Simulation summary

Within r2SCAN+rVV10, TlNi2S3 in R-3m is found to have a lowest optical vibration at Γ of 46 cm⁻¹ and a highest vibration at Γ, with the longitudinal shift of 381 cm⁻¹.
Within r2SCAN+rVV10, BeF2 in P4_12_12 is found to have a lowest optical vibration at Γ of 50 cm⁻¹ and a highest vibration at Γ, with the longitudinal shift of 1007 cm⁻¹.
Within DFT-LDA, VScC2 in P-6m2 is found to have a lowest optical vibration at Γ of 290 cm⁻¹ and a highest vibration at Γ, without the longitudinal shift of 765 cm⁻¹.
Y2C2I in C2/m was studied in r2SCAN+rVV10, where its lowest optical vibration at Γ equals 35 cm⁻¹ and its highest vibration at Γ, without the longitudinal shift equals 1347 cm⁻¹.
Within r2SCAN+rVV10, PI3 in R-3 is found to have a lowest optical vibration at Γ of 35 cm⁻¹, a highest vibration at Γ, with the longitudinal shift of 313 cm⁻¹ and a mean frequency of the polar vibrations of 117 cm⁻¹.
Within r2SCAN+rVV10, CsLi2PbCl5 in P4/mmm is found to have a lowest optical vibration at Γ of 39 cm⁻¹, a highest vibration at Γ, with the longitudinal shift of 401 cm⁻¹ and a mean frequency of the polar vibrations of 62 cm⁻¹.
Within r2SCAN+rVV10, Rb2KLuF6 in P21/c is found to have a lowest optical vibration at Γ of 38 cm⁻¹ and a highest vibration at Γ, with the longitudinal shift of 490 cm⁻¹.
RhThH6 in R-3m was studied in r²SCAN, where its lowest optical vibration at Γ equals 115 cm⁻¹ and its highest vibration at Γ, without the longitudinal shift equals 1765 cm⁻¹.
Within r2SCAN+rVV10, matlockite-type PbIF is found to have a lowest optical vibration at Γ of 41 cm⁻¹, a highest vibration at Γ, with the longitudinal shift of 334 cm⁻¹ and a mean frequency of the polar vibrations of 49 cm⁻¹.
SnCdBaAs in P4/nmm was studied in r²SCAN, where its lowest optical vibration at Γ equals 39 cm⁻¹ and its highest vibration at Γ, without the longitudinal shift equals 179 cm⁻¹.
Within r2SCAN+rVV10, ZnCs4Ge3Cl12 in R3m is found to have a lowest optical vibration at Γ of 33 cm⁻¹, a highest vibration at Γ, with the longitudinal shift of 304 cm⁻¹ and a mean frequency of the polar vibrations of 80 cm⁻¹.
Within r2SCAN+rVV10, MgCl2O4 in P-1 is found to have a lowest optical vibration at Γ of 42 cm⁻¹ and a highest vibration at Γ, with the longitudinal shift of 929 cm⁻¹.
K2TeSe2 in Cmc2_1 was studied in r2SCAN+rVV10, where its lowest optical vibration at Γ equals 57 cm⁻¹ and its highest vibration at Γ, with the longitudinal shift equals 217 cm⁻¹.
Within r2SCAN+D4, AuHS in C2/m is found to have a lowest optical vibration at Γ of 58 cm⁻¹ and a highest vibration at Γ, with the longitudinal shift of 2588 cm⁻¹.
OsAsP in Pmn21 was studied in r2SCAN+rVV10, where its lowest optical vibration at Γ equals 146 cm⁻¹, its highest vibration at Γ, with the longitudinal shift equals 493 cm⁻¹ and its mean frequency of the polar vibrations equals 216 cm⁻¹.
SnBiCsSe3 in P3m1 was studied in r2SCAN+rVV10, where its lowest optical vibration at Γ equals 39 cm⁻¹ and its highest vibration at Γ, with the longitudinal shift equals 178 cm⁻¹.